DFT results

According to rev-vdW-DF2, the reaction Ir(CO)2* → Ir(CO)* + CO* on Si-terminated IrSi(011) (axes b < a < c) precovered with 15.3 Si per nm² (1.57 nm² cell) (remark: the barrier may be too high, as the path starts above the reactants' lowest state; the surface itself rearranges; the layer is metastable) has a d(Ir–C) at the transition state for the bond being cleaved of 2.37 Å, a magnitude of the TS imaginary frequency with the slab atoms held fixed of 45 cm-1, a total net Bader charge of the adsorbed species in the TS geometry of -2.11 e and a ZPE correction to E<sub>a</sub>,fwd of -0.03 eV.